crystal	system	functional	remark	¹¹⁵In C_Q [MHz]	EFG asymmetry parameter η
amorphous InGaZnO4 of low density (5.53 g/cm³)	In atom (bonded to 6 O; 2.53 Å from the defect) at interstitial H (charge -1; as H on metal; nearest metals Ga at 1.6 Å, In at 2.5 Å, In at 2.5 Å, Zn at 2.6 Å and Ga at 2.6 Å)	r²SCAN	such values missed their lab check, which had only other elements; a learned potential made the glass; usually not the lowest form at this charge	140	0.73